DFT results

Q: What does MACE-MPA-0 (machine-learned potential) give for Sr$_2$ZrSnO$_6$ in P4/mcc?
A: The enthalpy of formation is -2.88 eV/atom.

Q: What does r2SCAN+rVV10 give for ordered GeS$_{0.25}$Se$_{0.75}$ in Cm?
A: The V/N is 22.9 A^3/atom.

Q: What does RPBE give for GaBNSb in Pmm2?
A: The computed electronic band gap is 0.00 eV.

Task: estimate the Stillinger-Weber (force field) result for Cd$_2$Zn$_2$S$_3$Se in P3m1 (biaxially strained by +0.5% in the (0001) plane).
Answer: strain energy E$_s$ 0.504 meV/atom and mean in-plane normal stress in the tension-positive convention 0.697 GPa

Q: What does PET-OMat-S (machine-learned potential) give for TiNb3Ru8Al4 in R-3m (+2.4% biaxial strain in the (0001) plane)?
A: The strain energy E$_s$ is 19.12 meV/atom and the mean in-plane normal stress in the tension-positive convention is 8.468 GPa.

Task: estimate the PW91 result for BaCd$_2$P$_2$ in P$\bar{3}$m1 (remark: doubtful).
Answer: average electron effective mass 0.10 m_0

Task: estimate the DFT-r2SCAN result for FeB-type TiSi (biaxially strained by +3% in the (001) plane).
Answer: DOS within ~0.2 eV of E$_F$ 0.280 states/eV per atom

Q: What does DFT (LDA) give for SiSn in P63mc?
A: The V/N is 26.2 A^3/atom.